Calculated properties

Compound, Symmetry, System, Functional, Calculated band gap Eg [eV]
hexagonal HfNiGa(10-10) surface, No. 189, film thickness 17.6 Å, GGA-PBEsol, 0.00